Simulation summary

r2SCAN+SOC predicts that a (11-20)-oriented trigonal Cu7Pd2 surface (P-31m, trigonal) (6.8 Å thick film) has a work function of 4.68 eV. DFT-r2SCAN gives a (110)-oriented tetragonal ZnPd3Mg2 surface (P4/mmm, tetragonal) (6.3 Å thick film) a work function of 4.17 eV. DFT-HSE06 predicts that a (100)-oriented monoclinic Ir3Se2Te4 surface (C2/m, monoclinic) (9.7 Å thick film) has a work function of 4.95 eV. HSEsol gives a (001) film of SrIrIn2 (about 8 Å thick) (remark: doubtful: this k-mesh is coarse for a metal) a work function of 3.60 eV. DFT-HSE06 predicts that a (001)-oriented monoclinic AlNi2P surface (P2_1/c, monoclinic) (7.8 Å thick film) has a work function of 4.74 eV. N12 predicts that a (100)-oriented tetragonal AlCu3Ni4 surface (I4/mmm, tetragonal) (3.6 Å thick film) has a work function of 4.54 eV. DFT-HSE06 gives a (100)-oriented orthorhombic Ni5Mn surface (Cmmm, orthorhombic) (5.2 Å thick film) (remark: doubtful) a work function of 4.37 eV. DFT-PBEsol predicts that a (100) film of ScMnSi (about 8 Å thick (on the ordered crystal's own axes), with Cr for the outermost Mn) has a work function of 3.86 eV. MS1 predicts that the (10-10) surface of Sc4Pd2AuGa (R-3m) (6.7 Å film) has a work function of 3.37 eV. r2SCAN+rVV10 predicts that a (0001)-oriented rhombohedral Cu3Ni2Pt surface (R-3m, rhombohedral) (12.5 Å thick film) has a work function of 5.11 eV. r2SCAN+rVV10 predicts that a (100)-oriented orthorhombic AlCo2YC surface (Cmcm, orthorhombic) (5.7 Å thick film) has a work function of 4.32 eV. DFT-PBEsol predicts that a (110)-oriented tetragonal AlRu2Ta3 surface (P4/mmm, tetragonal) (8.4 Å thick film) has a work function of 4.55 eV.